We ran HSE06 ΔSCF on r²SCAN+rVV10 geometries on a surface Al atom (bonded to 4 O and F; 6.3 Å below the adsorbate-free surface's top heavy atom) beside intact adsorbed MgCp2 on amorphous Al2O3 surface with F at an areal density of 7.2 atoms/nm² (adsorbed at a surface density of 0.90 × 10¹⁴ per cm²) (remark: its lab check passed, but had no case like this; one small patch, and a learned potential made the glass; the surface is metastable, as it has a lower form; partly dissociated, with a bond stretched by over 18%; a bond of the surface opens) and found that its aluminum 2p3/2 core-electron binding energy shift (ΔCEBE) from the same level in the substrate is -0.47 eV. We ran HSE06 ΔSCF on r²SCAN+rVV10 geometries on a surface Al atom (bonded to 3 N and F; 1.8 Å below the adsorbate-free surface's top heavy atom) beside intact adsorbed ZrCl4 on (0001) surface of AlN with three fluorine atoms for every four outermost aluminum atoms (adsorbed at a surface density of 1.00 × 10¹⁴ per cm²) (remark: its lab check passed, but had no case like this; the slab has an unscreened polarization field; the slab's own field lowers the top's lines by roughly 0.55 eV against the substrate's; a bond of the surface opens) and found that its aluminum 2p3/2 core-electron binding energy shift (ΔCEBE) from the same level in the substrate is 0.87 eV.